monoclinic Ga2In4P5As (space group Cm, monoclinic), neutral missing phosphorus atom (v_P) (site 3 of 5), 36-atom cell; r2SCAN; average displacement of first-nearest-neighbor atoms away from the defect site -0.284 Å; largest atomic shift in the host crystal 0.595 Å
tetragonal Ga5PAs2Sb2 (space group I-4m2, tetragonal), neutral antimony antisite on the arsenic site (Sb_As), 30-atom cell; r2SCAN; average displacement of first-nearest-neighbor atoms away from the defect site 0.130 Å; largest atomic shift in the host crystal 0.145 Å
tetragonal GaAu2Ba5 (space group I4/mcm, tetragonal), neutral missing gallium atom (v_Ga), 32-atom cell; r2SCAN; average displacement of first-nearest-neighbor atoms away from the defect site 0.118 Å; largest atomic shift in the host crystal 0.401 Å
monoclinic VNb2Ta3C6 (space group C2/m, monoclinic), neutral missing niobium atom (Va_Nb), 36-atom cell; r2SCAN; average displacement of first-nearest-neighbor atoms away from the defect site 0.025 Å; largest atomic shift in the host crystal 0.167 Å